Simulation summary

transition-state theory on rev-vdW-DF2//r2SCAN+rVV10 predicts that the reaction Al(CH3)2* → AlCH3* + CH3* (decomposition of an adsorbed fragment; the group's CH3 moves to a surface Al atom that is three or more bonds from its site, and its Al atom bonds to a surface N atom that is two bonds from its site) at two bonded surface atoms (Al-H and N-Al(CH3)2) on AlN(10-10), otherwise clean (in-plane supercell area of 1.23 nm²) (remark: r2SCAN+rVV10 missed its lab check on barriers) has a log10 of the barrier-crossing rate constant (k in s⁻¹) at 1100 °C of 11.9, a log10 of the barrier-crossing rate constant (k in s⁻¹) at 1350 °C of 12.0 and a log10 of the barrier-crossing rate constant (k in s⁻¹) at 1600 °C of 12.0. DFT-HSE06 gives a Fe–H defect pair (Fe_Ga–H_i) in alpha-GaN (total spin moment of 5 μB in the +1 charge state and 4 μB in the 0 charge state, with a metastable structure in the 0 charge state) (remark: a lower electronic state was found; such energies were too low in their lab check) a vertical photoluminescence energy for electron capture at charge +1 of 0.74 eV, a vertical absorption energy for exciting an electron from the defect at charge 0 to the conduction band of 2.40 eV, a vertical photoluminescence energy for hole capture at charge 0 of 0.81 eV and a vertical optical ionization energy, hole to the valence band, initial charge state +1 of 2.48 eV. DFT-r2SCAN gives V_O defect in the interface region of HfO2 on GaN(0001) (amorphous HfO2 on GaN(0001) (Ga face), interface no. 1, 0.8 Å from the interface into the HfO2) (remark: one site in one model; a metastable level in HSE06; includes a wider rearrangement of the stack; a lower structure may be missing; the same calculation in HSE06 missed its lab check) a Fermi level position above the GaN VBM where the stable charge state changes between +2 and +1 of 1.38 eV. HISS predicts that a-La2O3/a-SiO2 interface with a nearby oxygen vacancy (1.2 Å into the amorphous SiO2 from interface 1, total charge 0, reaction: Si-Si + H2O → Si-OH + H-Si) (remark: one path at one site in one model; a route with other bond changes is lower; the reactants have a lower arrangement; not checked against measurements) has a forward barrier height of 1.83 eV. DFT-r2SCAN gives TiSi2 in Cmcm, No. 63 (C49-type, a < c < b, sheared along [100] on (001), with the other five stress components relaxed) a bond length d of the most stretched Si–Si pair at a shear strain of 0% of 2.507 Å, a bond length d of the most stretched Si–Si pair at a shear strain of 1.4% of 2.525 Å, a bond length d of the most stretched Si–Si pair at a shear strain of 3.5% of 2.554 Å, a bond length d of the most stretched Si–Si pair at a shear strain of 7% of 2.606 Å, a bond length d of the most stretched Si–Si pair at a shear strain of 10.5% of 2.663 Å and a bond length d of the most stretched Si–Si pair at a shear strain of 14% of 2.725 Å. transition-state theory on HSE06-D3(BJ)//r2SCAN+rVV10 gives the reaction GeH3SiH3(g) → GeH2SiH3* + H* (dissociative adsorption; GeH2SiH3 goes to the Ge rest atom and H to the Ge adatom) at an adatom and the nearest rest atom (bare Ge and bare Ge) on clean (111) surface of germanium in its 2×2 adatom reconstruction (A = 1.66 nm² per surface cell) (remark: r2SCAN+rVV10 missed its lab check on barriers; a lower path may exist) a log10(rate/s⁻¹) per free site from the gas at 1 Torr, 300 °C of -0.1, a log10(rate/s⁻¹) per free site from the gas at 1 Torr, 400 °C of 0.1, a log10(rate/s⁻¹) per free site from the gas at 1 Torr, 500 °C of 0.2, a common logarithm of the rate constant in s⁻¹ for the adsorbed reactant to cross the barrier at 300 °C of 5.7, a common logarithm of the rate constant in s⁻¹ for the adsorbed reactant to cross the barrier at 400 °C of 6.5 and a common logarithm of the rate constant in s⁻¹ for the adsorbed reactant to cross the barrier at 500 °C of 7.1. r2SCAN molecular dynamics predicts that one impact of a neutral 25 eV Kr atom on dimerized Si(100) (2×1) with a single Cl chemisorbed on every dimer atom (polar angle 0°, aim 0.1 Å from highest Si, trajectory clearing Cl at 1.9 Å above the top by 0.75 Å and Si at the top by 0.10 Å, T_slab = 0 K, depth origin at the host's highest atom, positive downward) (remark: one trajectory, not a mean) has a depth z of the projectile 56.4 fs into the simulation of -2.46 Å, a depth z of the projectile 73.4 fs into the simulation of -1.91 Å, a depth z of the projectile 122.7 fs into the simulation of -0.72 Å, a depth z of the projectile 248.4 fs into the simulation of -1.14 Å, a depth z of the projectile 371.4 fs into the simulation of -2.86 Å and a depth z of the projectile 449.4 fs into the simulation of -4.09 Å. DFT-HSE06 gives F on O's site next to Ti on Zr's site in monoclinic ZrO2 in P21/c (charge -1, spin 1, on the O site with 3 Zr at a mean 2.09 Å, about C1 symmetry, nucleus: F with 2 Zr at 2.15 to 2.26 Å and 1 Ti at 2.20 Å, part of the defect, 2.2 Å from the atom with the most spin) (remark: in a test radical the isotropic part was over 25% off the all-electron value) an isotropic ¹⁹F hyperfine coupling constant of 21.4 MHz and an anisotropic ¹⁹F hyperfine constant b (A∥ = a + 2b) of -3.75 MHz. PBEsol ΔSCF on r2SCAN+rVV10 geometries gives an O atom (in C10H14InO4; bonded to C and In; one of 4 alike) of the adsorbed product of the step O-H* + In(acac)3 → O-In(acac)2* + Hacac on hydroxyl-terminated wurtzite ZnO(0001) with bridging OH at a surface density of 5.6 nm⁻² (0.92 nm⁻² coverage) (remark: not checked against measurements; the slab has an unscreened polarization field; the product may have lower forms) a core-level O 1s binding-energy shift (relative to O bonded to C and In in gaseous In(acac)3) of -1.62 eV. DFT-r2SCAN gives an O atom (bonded to 4 Zn at 1.94 to 2.13 Å) in In-Zn-O in the amorphous phase (In:Zn at. ratio 1:3) (defect-free, melt-quenched sample 5) (remark: such values missed their lab check; a learned potential made the glass) a ¹⁷O NMR quadrupolar coupling parameter C_Q of 1.09 MHz and an asymmetry parameter η of the electric field gradient tensor of 0.70. HSE06 on r2SCAN geometries predicts that an O atom (bonded to 2 In and 2 Zn; to 3 In and 2 Zn without the defect; 3.37 Å from the defect) at an O vacancy with two H 4.3 Å away (charge 0; as two H on metals; the missing O was bonded to 4 In; the metals nearest to the vacant site are In at 2.2 Å, In at 2.7 Å, In at 2.7 Å, In at 2.9 Å and Zn at 3.0 Å) in In-Zn-O in the amorphous phase (In:Zn at. ratio 1:2) (remark: such values missed their lab check; a learned potential made the glass; includes a lasting rearrangement of the glass) has a ¹⁷O NMR quadrupolar coupling parameter C_Q of -1.31 MHz. DFT-HSE06 predicts that a F–W defect pair (F_O–W_Hf) in ordered Hf0.5Zr0.5O2 in Pc, No. 7 (polar orthorhombic phase, Hf and Zr in alternate (001) planes, charge -1, spin 1, on the O site with 2 Hf and 1 Zr at a mean 2.11 Å, about C1 symmetry, nucleus: Zr with 7 O at 2.07 to 2.34 Å and 1 W at 2.81 Å, 2.81 Å from the atom with the most spin) (remark: hardly checked against measurements for such a metal; the isotropic part is numerically unsure by about 3 MHz; the isotropic part lacks core polarization) has a smallest-magnitude principal value of the ⁹¹Zr hyperfine tensor of -0.28 MHz, a ⁹¹Zr principal hyperfine coupling constant of intermediate magnitude of -2.37 MHz and an A(⁹¹Zr) principal value (largest in magnitude) of 4.17 MHz. DFT-PBEsol gives Ge substituting for Al at the Σ3 (111)[1-10] symmetric tilt grain boundary in CsCl-type NiAl (one solute atom per 0.57 nm²) (remark: not checked against measurements) an energy of the solute at its most stable segregation site minus that on a substitutional site in bulk NiAl of -0.29 eV. r2SCAN molecular dynamics predicts that one impact of a neutral 25 eV Ar atom on α-cristobalite SiO2(101) at a coverage of 4.9 F/nm² (incidence ⊥ surface, F 0.67 Å off the incident axis at height 0.9 Å, Si 1.21 Å off it at depth 0.6 Å, slab T = 0 K, depth from the top host atom (+ below, − above)) (remark: one trajectory, not a mean) has a depth z of the projectile 1.2 fs into the simulation of -4.07 Å, a depth z of the projectile 7.1 fs into the simulation of -3.42 Å, a depth z of the projectile 13 fs into the simulation of -2.78 Å, a depth z of the projectile 20.4 fs into the simulation of -2.08 Å, a depth z of the projectile 31.6 fs into the simulation of -1.48 Å and a depth z of the projectile 42.7 fs into the simulation of -1.07 Å. DFT-PBEsol predicts that the band of the O-H stretch of OH bonded to two Hf (2 modes per cell) at the reacting site before the step O-H* + RuCp2 → O-Ru(C5H5)* + CpH on HfO2(-111) (monoclinic, hydroxylated, terminal OH 2.3/nm², bridging OH 2.3/nm²) (in-plane cell area of 1.3 nm²) (remark: not checked against measurements; rough, from few k-points) has an in-plane IR intensity per cell (x + y) of 59 km/mol. DFT-PBEsol gives a B adatom on Ir(100) (remark: the same calculation in r2SCAN+rVV10 missed its lab check on barriers) an adatom migration barrier for hopping in the most favourable direction of 1.804 eV. HSE06 on r2SCAN geometries gives an O atom (bonded to 1 Ga and 2 Zn; 3.33 Å from the defect) at an O vacancy (charge 0; the missing O was bonded to 2 Ga and 1 Zn; nearest metals Ga at 1.2 Å, Ga at 1.6 Å, Zn at 2.5 Å, Ga at 3.1 Å and Ga at 3.3 Å) in amorphous Ga-Zn oxide (Ga:Zn = 5:1) (remark: such values missed their lab check; a learned potential made the glass) a ¹⁷O NMR quadrupolar coupling parameter C_Q of 5.19 MHz. LAK on r2SCAN geometries gives an O vacancy holding one H (charge 0; as H on metal; the missing O was bonded to 2 Ga and 1 Zn; nearest metals Ga at 1.8 Å, Ga at 1.9 Å, Zn at 3.3 Å, Ga at 3.3 Å and Ga at 3.3 Å) in Ga-Zn-O in the amorphous phase (Ga:Zn at. ratio 2:1) (remark: not checked against measurements; a learned potential made the glass; the structure isn't a minimum in HSE06; it may ionize in a larger cell; this form is never the stable one in HSE06) a standard deviation σ of the entire In, Ga and H hyperfine pattern in ESR of 131.9 mT, a second-moment width √M_2 of the full In, Ga and H ESR hyperfine envelope omitting the nucleus with the largest share of M_2 of 2.4 mT and a fractional spin participation ratio in a supercell of approximately 170 atoms of 0.026. optB88-vdW//rev-vdW-DF2 gives the reaction Mo(N(CH3)2)4* → Mo(CH3NCH2)(N(CH3)2)3* + H* on Si-terminated tetragonal MoSi2(112) precovered with 4.8 I per nm² (in-plane cell area 1.65 nm²) (remark: the same calculation in rev-vdW-DF2 missed its lab check on clean surfaces' barriers; the layer rearranges into a higher form than its reference, and a lower one may exist; it binds differently on the clean surface) a TS energy shift, covered minus clean surface, gas-referenced of 1.45 eV. DFT-r2SCAN gives interstitial hydrogen near the Si(001)/SiO2 interface (model 2) (1.3 Å deep on the Si side of interface 1, 2 Si bonds for q = +1, 1 Si bonds for q = -1, E_F = E_VBM(Si), μ from H2 molecules) (remark: one site in one model; not checked against measurements) a formation energy of the +1 charge state of 0.46 eV, a formation energy of the 0 charge state of 0.75 eV and a formation energy of the -1 charge state of 1.38 eV. PBEsol on HSE06 geometries predicts that a Si–vacancy defect pair (Si_Ge–V_O) in rutile GeO2 (charge +1, spin 1/2, about C2v symmetry, nucleus: Ge with 6 O at 1.88 to 1.93 Å, 3.41 Å from the atom with the most spin) (remark: this charge is never the stable one; the isotropic part lacks core polarization) has a ⁷³Ge isotropic HF parameter a of -50.8 MHz and a ⁷³Ge dipolar hyperfine constant T (A∥ = a_iso + 2T) of -1.33 MHz. r2SCAN+rVV10//rev-vdW-DF2 predicts that the reaction of Al(N(CH3)2)3* with ZrF4* to Al(N(CH3)2)3F* + ZrF3* on the Al-terminated (110) face of D023 ZrAl3 (remark: this method puts whole depositions too far uphill) has a reaction energy for separately adsorbed reactants and products of 0.97 eV. r2SCAN+rVV10 predicts that a surface Al atom (bonded to 7 Al, and to Si of the adsorbate; 0.3 Å above the adsorbate-free surface's top heavy atom) beside the adsorbed product of the step SiHMe3 → SiMe3* + H* on bare Al(111) surface (0.91 nm⁻² coverage) (remark: the product may have lower forms) has a d_min(Al–Al) of 2.79 Å, a max. Al-Al bond distance of 3.00 Å and a distance from surface Al to the bonded Si atom of the adsorbate of 2.53 Å. r2SCAN + one-dimensional multiphonon theory with HSE06 coupling gives interstitial Cu in alpha-Al2O3 in R-3c (net spin 1 μB at charge 0 and 0 μB at charge -1, in a metastable form at charge 0) (remark: one charge is never the lowest (negative U); one vibration describes it poorly; from an extrapolated curve; near or past the s-wave limit, so it only shows fast capture; such values missed their lab check badly, and real capture can be far faster) a direct multiphonon-emission cross section for conduction-band electron capture at 300 K, q = 0 of 1.1e-13 cm². LAK on r2SCAN geometries predicts that an O atom (bonded to 3 In and 1 Ga; 3.37 Å from the defect) at interstitial H (charge -1; as a hydroxyl; nearest metals In at 2.6 Å, In at 2.6 Å, Ga at 2.7 Å, In at 2.7 Å and Ga at 3.0 Å) in amorphous In-Ga-Zn-O (In:Ga:Zn = 3:2:1) (remark: such values missed their lab check; a learned potential made the glass; it may ionize in a larger cell; metals trap two of the electrons, and in HSE06 such forms are almost never as stable as charge +1) has a ¹⁷O NMR quadrupolar coupling parameter C_Q of -1.15 MHz. LAK on r2SCAN geometries gives an O atom (bonded to 3 Ga; to 3 Ga and 1 Zn without the defect; 3.85 Å from the defect) at an O vacancy with one H 3.3 Å away (charge -1; as H on metal; the missing O was bonded to 2 Ga and 1 Zn; the metals nearest to the vacant site are In at 1.5 Å, Ga at 1.8 Å, Zn at 2.1 Å, In at 3.2 Å and Ga at 3.3 Å) in amorphous In-Ga-Zn-O (In:Ga:Zn = 1:2:1) (remark: such values missed their lab check; a learned potential made the glass; metals trap two of the electrons, and in HSE06 such forms are almost never as stable as charge +1) a ¹⁷O NMR quadrupolar coupling parameter C_Q of 3.60 MHz. transition-state theory with Eckart tunneling on PBE0-D3(BJ)//ωB97X-D3(BJ) predicts that the protolysis reaction Ti(CH3)Cl3(g) + (CH3)3CNH2(g) → Ti((CH3)3CNH)(CH3)Cl2(g) + HCl(g) (remark: the same calculation in ωB97M-V missed its lab check on rates) has a common logarithm of the high-pressure limiting rate coefficient in cm³ molecule⁻¹ s⁻¹ at 100 °C of -21.6, a common logarithm of the high-pressure limiting rate coefficient in cm³ molecule⁻¹ s⁻¹ at 200 °C of -20.3, a common logarithm of the high-pressure limiting rate coefficient in cm³ molecule⁻¹ s⁻¹ at 300 °C of -19.4 and a common logarithm of the high-pressure limiting rate coefficient in cm³ molecule⁻¹ s⁻¹ at 400 °C of -18.7. DFT-r2SCAN gives a C–vacancy defect pair (C_Si–V_Si) in 4H-SiC (hexagonal and quasi-cubic Si sites, net spin 2 μB at charge 0 and 3 μB at charge -1, metastable configuration at charge 0) (remark: may be a broken-symmetry spin state; the spin is unsure) a mass-weighted structural difference ΔQ = (Σ m_i ΔR_i²)^½ between charge states 0 and -1 of 0.59 amu^½ Å and a largest atomic displacement between the 0 and -1 charge states of 0.06 Å. G0W0@ωB97X-D3(BJ)//ωB97X-D3(BJ) gives gaseous GaBrI (name: bromoiodogallium) (remark: not checked against measurements) an ionization energy of occupied level 13, counted from the highest, degenerate levels grouped of 27.5 eV and an ionization energy of occupied level 14, counted from the highest, degenerate levels grouped of 27.5 eV. B3LYP-D4/C-PCM predicts that the second transition state in the aqueous oxidation of the Si-Ge bond of SiH2(OH)-GeH3 (a cluster model of SiGe) by H2O2 with HF (3 further explicit waters, etchant at 1 mol/L, its parts already together, multistep oxidation; at this point: Ge-O forms, Si-Ge breaks, O-O breaks and 3 H transfers) has a Si–Ge_LG distance (LG: leaving group) of 2.505 Å and an imaginary frequency (absolute value) of 267 cm-1. r2SCAN-D4/SMD//B3LYP-D4 predicts that the aqueous cleavage of the Al-N bond of AlCl2(H2O)-NH2 (a cluster model of AlN) by HBr (3 further explicit waters, etchant at 1 mol/L, its parts already together, a path on which the metal first binds the new group) (remark: this method missed its lab check; includes the metal's uptake of water; the metal may hold too few waters) has a G(reactant complex) − G(separated reactants) at 25 °C of -35.0 kJ mol⁻¹, a ΔG_TS1 relative to the sum of the isolated reactants (Al–Br bond making, T = 25 °C) of 2.2 kJ mol⁻¹, a ΔG of the intermediate vs. separated reactants (bond intact, new ligand other than H2O on the metal, 25 °C) of 2.0 kJ mol⁻¹, a G_rel of transition state 2 (H transfer and Al–N bond rupture, 25 °C, zero at the isolated reactants) of 62.5 kJ mol⁻¹ and a free energy of the product complex with respect to the isolated reactants at 25 °C of -6.1 kJ mol⁻¹. detailed balance with unit sticking on optB88-vdW//rev-vdW-DF2 gives Al(acac)I2 adsorbed on Al/Cu-terminated η2-CuAl(001) (axes b < c < a) (acac: acetylacetonate) (remark: the same calculation in rev-vdW-DF2 missed its lab check on binding energies; some starts fell apart, so it may be short-lived) a log10 k_des(200 °C) in s⁻¹ of -7.3, a log10 k_des(300 °C) in s⁻¹ of -2.5 and a log10 k_des(400 °C) in s⁻¹ of 0.8.